Calculated properties

1. MnIr2Ga in Fm-3m: PBEsol+DMFT maximum long-time d-shell magnetic moment in the paramagnetic phase 3.667 Bohr magnetons, highest instantaneous on-site magnetic moment of the d electrons 3.817 Bohr magnetons
2. tetragonal TiTa₄Fe₅ in P4/mmm, -1.2% biaxial strain in the (001) plane: PBEsol+DMFT maximum long-time d-shell magnetic moment in the paramagnetic phase 0.805 Bohr magnetons, highest instantaneous on-site magnetic moment of the d electrons 1.824 Bohr magnetons, ratio of the quasiparticle effective mass to the band mass 1.954
3. rhombohedral BaPd₄O₈ in R-3m: PBEsol+DMFT maximum long-time d-shell magnetic moment in the paramagnetic phase 1.428 Bohr magnetons, highest instantaneous on-site magnetic moment of the d electrons 1.575 Bohr magnetons
4. hexagonal TiCoGe in P-62m, at 5 GPa: PBEsol+DMFT maximum long-time d-shell magnetic moment in the paramagnetic phase 0.270 Bohr magnetons, highest instantaneous on-site magnetic moment of the d electrons 1.612 Bohr magnetons, ratio of the quasiparticle effective mass to the band mass 1.395
5. CrVO4-type indium vanadate, +1% biaxial strain in the (001) plane: PBEsol+DMFT maximum long-time d-shell magnetic moment in the paramagnetic phase 0.044 Bohr magnetons, highest instantaneous on-site magnetic moment of the d electrons 1.476 Bohr magnetons
6. α-Sr2VO4 in I4/mmm: PBEsol+DMFT maximum long-time d-shell magnetic moment in the paramagnetic phase 0.688 Bohr magnetons, highest instantaneous on-site magnetic moment of the d electrons 1.577 Bohr magnetons, ratio of the quasiparticle effective mass to the band mass 2.135
7. rhombohedral Mn₄GaSn₃ in R3: PBEsol+DMFT maximum long-time d-shell magnetic moment in the paramagnetic phase 3.265 Bohr magnetons, highest instantaneous on-site magnetic moment of the d electrons 3.467 Bohr magnetons
8. B19 NbPt, +4.5% shear strain between [001] and [100]: PBEsol+DMFT maximum long-time d-shell magnetic moment in the paramagnetic phase 0.170 Bohr magnetons, highest instantaneous on-site magnetic moment of the d electrons 1.743 Bohr magnetons, ratio of the quasiparticle effective mass to the band mass 1.122
9. L12 Ni₃In, +1.8% shear strain between [110] and [001]: PBEsol+DMFT maximum long-time d-shell magnetic moment in the paramagnetic phase 0.200 Bohr magnetons, highest instantaneous on-site magnetic moment of the d electrons 1.000 Bohr magnetons, ratio of the quasiparticle effective mass to the band mass 1.896
10. tetragonal Hf₂Ir₂Co₂InZn in P-4m2: PBEsol+DMFT maximum long-time d-shell magnetic moment in the paramagnetic phase 0.624 Bohr magnetons, highest instantaneous on-site magnetic moment of the d electrons 1.492 Bohr magnetons, ratio of the quasiparticle effective mass to the band mass 2.216
11. orthorhombic Sr₄Rh₃P in Pmm2: PBEsol+DMFT maximum long-time d-shell magnetic moment in the paramagnetic phase 0.123 Bohr magnetons, highest instantaneous on-site magnetic moment of the d electrons 1.095 Bohr magnetons, ratio of the quasiparticle effective mass to the band mass 1.136
12. cubic TiAg in Pm-3m: PBEsol+DMFT maximum long-time d-shell magnetic moment in the paramagnetic phase 0.782 Bohr magnetons, highest instantaneous on-site magnetic moment of the d electrons 1.819 Bohr magnetons, ratio of the quasiparticle effective mass to the band mass 1.786
13. tetragonal TiCoCu in P4/nmm: PBEsol+DMFT maximum long-time d-shell magnetic moment in the paramagnetic phase 0.365 Bohr magnetons, highest instantaneous on-site magnetic moment of the d electrons 1.618 Bohr magnetons, ratio of the quasiparticle effective mass to the band mass 1.508
14. cubic CrNi₃S₄ in P-43m: PBEsol+DMFT maximum long-time d-shell magnetic moment in the paramagnetic phase 0.209 Bohr magnetons, highest instantaneous on-site magnetic moment of the d electrons 1.911 Bohr magnetons, ratio of the quasiparticle effective mass to the band mass 1.493
15. trigonal RuTi₂O₆ in P312, +1.5% biaxial strain in the (0001) plane: PBEsol+DMFT maximum long-time d-shell magnetic moment in the paramagnetic phase 1.616 Bohr magnetons, highest instantaneous on-site magnetic moment of the d electrons 2.032 Bohr magnetons
16. FeMn3Pt3 in P1: PBEsol+DMFT maximum long-time d-shell magnetic moment in the paramagnetic phase 3.615 Bohr magnetons, highest instantaneous on-site magnetic moment of the d electrons 3.767 Bohr magnetons
17. FeGeO2 in P4/nmm: PBEsol+DMFT (remark: not the ground state) maximum long-time d-shell magnetic moment in the paramagnetic phase 3.816 Bohr magnetons, highest instantaneous on-site magnetic moment of the d electrons 3.845 Bohr magnetons
18. tetragonal Fe₃Ni₅ in P4/mmm, at 3 GPa: PBEsol+DMFT maximum long-time d-shell magnetic moment in the paramagnetic phase 2.192 Bohr magnetons, highest instantaneous on-site magnetic moment of the d electrons 2.566 Bohr magnetons
19. cubic MnAu₂Sn in Fm-3m, +1.5% uniaxial strain along [111]: PBEsol+DMFT maximum long-time d-shell magnetic moment in the paramagnetic phase 3.796 Bohr magnetons, highest instantaneous on-site magnetic moment of the d electrons 3.878 Bohr magnetons
20. Mn5Pt in Pmmm, on the lattice of Mn5Co: PBEsol+DMFT maximum long-time d-shell magnetic moment in the paramagnetic phase 0.417 Bohr magnetons, highest instantaneous on-site magnetic moment of the d electrons 2.025 Bohr magnetons, ratio of the quasiparticle effective mass to the band mass 1.438
21. Mn2W5 in C2/m: PBEsol+DMFT maximum long-time d-shell magnetic moment in the paramagnetic phase 1.256 Bohr magnetons, highest instantaneous on-site magnetic moment of the d electrons 2.296 Bohr magnetons, ratio of the quasiparticle effective mass to the band mass 2.054
22. cubic Mn₂CoSn in F-43m, at 10 GPa: PBEsol+DMFT maximum long-time d-shell magnetic moment in the paramagnetic phase 3.367 Bohr magnetons, highest instantaneous on-site magnetic moment of the d electrons 3.557 Bohr magnetons
23. orthorhombic TiW₂Al₆ in C222: PBEsol+DMFT maximum long-time d-shell magnetic moment in the paramagnetic phase 0.358 Bohr magnetons, highest instantaneous on-site magnetic moment of the d electrons 1.673 Bohr magnetons, ratio of the quasiparticle effective mass to the band mass 1.126
24. Mn3FePt2Ni6 in Pmm2: PBEsol+DMFT maximum long-time d-shell magnetic moment in the paramagnetic phase 3.560 Bohr magnetons, highest instantaneous on-site magnetic moment of the d electrons 3.721 Bohr magnetons
25. Li3CuF6 in R3, on the lattice of Li3AgF6: PBEsol+DMFT maximum long-time d-shell magnetic moment in the paramagnetic phase 1.800 Bohr magnetons, highest instantaneous on-site magnetic moment of the d electrons 1.847 Bohr magnetons
26. CoCuP in F-43m: PBEsol+DMFT maximum long-time d-shell magnetic moment in the paramagnetic phase 0.264 Bohr magnetons, highest instantaneous on-site magnetic moment of the d electrons 1.417 Bohr magnetons, ratio of the quasiparticle effective mass to the band mass 1.381
27. tetragonal NiTaF₆ in P4/mmm, P4/mmm order with 33% unlike pairs: PBEsol+DMFT maximum long-time d-shell magnetic moment in the paramagnetic phase 1.931 Bohr magnetons, highest instantaneous on-site magnetic moment of the d electrons 1.949 Bohr magnetons
28. tetragonal Gd₂MoO₂ in I4/mmm, -1% uniaxial strain along [001]: PBEsol+DMFT maximum long-time d-shell magnetic moment in the paramagnetic phase 4.099 Bohr magnetons, highest instantaneous on-site magnetic moment of the d electrons 4.210 Bohr magnetons
29. tetragonal Ta₂TiWCo₈ in P-4m2: PBEsol+DMFT maximum long-time d-shell magnetic moment in the paramagnetic phase 0.330 Bohr magnetons, highest instantaneous on-site magnetic moment of the d electrons 1.616 Bohr magnetons, ratio of the quasiparticle effective mass to the band mass 1.448
30. rhombohedral SrBiFeNbO₆ in R3: PBEsol+DMFT maximum long-time d-shell magnetic moment in the paramagnetic phase 3.843 Bohr magnetons, highest instantaneous on-site magnetic moment of the d electrons 3.866 Bohr magnetons
31. tetragonal VRh in P4/mmm, at 12 GPa: PBEsol+DMFT maximum long-time d-shell magnetic moment in the paramagnetic phase 0.329 Bohr magnetons, highest instantaneous on-site magnetic moment of the d electrons 1.894 Bohr magnetons, ratio of the quasiparticle effective mass to the band mass 1.326
32. cubic ScCu₇O₁₂ in Im-3, on the lattice of YCu7O12: PBEsol+DMFT maximum long-time d-shell magnetic moment in the paramagnetic phase 0.162 Bohr magnetons, highest instantaneous on-site magnetic moment of the d electrons 0.992 Bohr magnetons, ratio of the quasiparticle effective mass to the band mass 1.364